Computed values

## Ba₆PdN [R-3, rhombohedral]
hybrid DFT (HSE06) results
density of states within about 0.4 eV of the Fermi energy: 0.794 states/eV per atom

## MgRh3Zn2O8 [R-3m], neutral O vacancy (next to 3 Rh and 1 Zn), 28-atom cell
DFT (r2SCAN) results
density of states within about 0.4 eV of the Fermi energy: 0.466 states/eV per atom

## ZrZn₃ [P6₃/mmc, hexagonal], W-for-Zr substitution, 1 of 6 replaced
DFT (PBEsol) results
density of states within about 0.4 eV of the Fermi energy: 0.403 states/eV per atom

## SrRuO3 [I4/mcm], Ni substituting for Ru, 1 in 8
DFT (r2SCAN) results
density of states within about 0.4 eV of the Fermi energy: 0.221 states/eV per atom
spin polarisation of the electronic states near the Fermi level: -80.31 %
net spin magnetisation per cell: 18 Bohr magnetons
maximum atom-resolved spin moment: 1.697 Bohr magnetons

## Ni₃InC [R-3m, rhombohedral], N-for-C substitution, 1 of 7 replaced
r2SCAN+SOC results
density of states within about 0.4 eV of the Fermi energy: 0.471 states/eV per atom

## Ti₂ZnGa [P4/mmm, tetragonal], Pb-for-Ga substitution, 1 of 8 replaced
DFT (PBEsol) results
density of states within about 0.4 eV of the Fermi energy: 0.862 states/eV per atom

## MgMoIr₂ [P4/mmm, tetragonal], W-for-Mo substitution, 1 of 8 replaced
hybrid DFT (HSE06) results
density of states within about 0.4 eV of the Fermi energy: 0.412 states/eV per atom

## PtNi2Cu3Al6 [I4mm], In substituting for Al (next to 6 Al, 2 Cu, 4 Ni and 2 Pt), 16.7% In
DFT (PBEsol) results
density of states within about 0.4 eV of the Fermi energy: 0.282 states/eV per atom

## CdI2-type HfTe₂
DFT (LDA) results
density of states within about 0.4 eV of the Fermi energy: 0.278 states/eV per atom

## ZrTa₃Nb₄ [P4/mmm, tetragonal]
BEEF-vdW results
density of states within about 0.4 eV of the Fermi energy: 1.511 states/eV per atom

## Zr₇C₂N₅ [C2/m, monoclinic]
GAM results
density of states within about 0.4 eV of the Fermi energy: 0.284 states/eV per atom

## LaScGa₆ [P4/mmm, tetragonal], Hg-for-Ga substitution (next to 8 Ga and 4 La), 1 of 24 replaced
r2SCAN+SOC results
density of states within about 0.4 eV of the Fermi energy: 0.420 states/eV per atom

## Ba₄ScBi₃O₁₂ [Im-3m, cubic], neutral missing O atom (next to 2 Bi), 40-site supercell
DFT (r2SCAN) results
density of states within about 0.4 eV of the Fermi energy: 0.068 states/eV per atom

## Pd₂In₃ [P-3m1, trigonal]
optB88-vdW results
density of states within about 0.4 eV of the Fermi energy: 0.293 states/eV per atom

## CaC2-type YC₂
r2SCAN+D3(BJ) results
density of states within about 0.4 eV of the Fermi energy: 0.246 states/eV per atom

## Hf15TiIr8 [R-3m]
r2SCAN+SOC results
density of states within about 0.4 eV of the Fermi energy: 0.783 states/eV per atom

## La2Pd3InSn4 [P-4m2], neutral Pd vacancy (5-fold site), 30-atom cell
DFT (r2SCAN) results
density of states within about 0.4 eV of the Fermi energy: 0.425 states/eV per atom

## Nb₂VO₆ [P4₂/mnm, tetragonal]
hybrid DFT (HSE06) results
remark: not the ground state
density of states within about 0.4 eV of the Fermi energy: 0.030 states/eV per atom
spin polarisation of the electronic states near the Fermi level: 89.88 %
maximum atom-resolved spin moment: 2.264 Bohr magnetons

## In₅N₃P₂ [Cm, monoclinic]
AM05 results
density of states within about 0.4 eV of the Fermi energy: 0.086 states/eV per atom

## HfPtNi₄ [F-43m, cubic], neutral missing Ni atom, 24-site supercell
hybrid DFT (HSE06) results
density of states within about 0.4 eV of the Fermi energy: 0.576 states/eV per atom

## La4O [R-3m], S substituting for O, 1 in 7
DFT (PBEsol) results
density of states within about 0.4 eV of the Fermi energy: 1.099 states/eV per atom

## Co₃NiAl₄ [P4/mmm, tetragonal]
hybrid DFT (HSE06) results
density of states within about 0.4 eV of the Fermi energy: 0.217 states/eV per atom
spin polarisation of the electronic states near the Fermi level: -10.55 %
maximum atom-resolved spin moment: 1.114 Bohr magnetons

## Zr₂VCo₃ [R-3m, rhombohedral]
hybrid DFT (HSE06) results
density of states within about 0.4 eV of the Fermi energy: 0.548 states/eV per atom
polycrystalline shear modulus in the Voigt-Reuss-Hill approximation: 84.53 GPa
Young's modulus E in the Hill approximation: 220.5 GPa
c11: 344.1 GPa
c12: 83.50 GPa
c13: 117.5 GPa

## ordered Ta₀.₅Nb₀.₅WCo₆ [P3m1, trigonal], neutral Ta on the Co site (next to 8 Co, 1 Nb and 3 W), 48-site supercell
r2SCAN+rVV10 results
density of states within about 0.4 eV of the Fermi energy: 0.649 states/eV per atom
spin polarisation of the electronic states near the Fermi level: -14.34 %
net spin magnetisation per cell: 17.3 Bohr magnetons
maximum atom-resolved spin moment: 0.901 Bohr magnetons